Computed values

With r2SCAN meta-GGA, we obtain for V(I)^0 (site 1 of 3) in monoclinic CsI6Ta (space group C2/c, #15) (32-atom supercell) an average outward movement of the atoms coordinating the defect site of 0.571 Å and a maximum change in position of a host atom of 0.576 Å.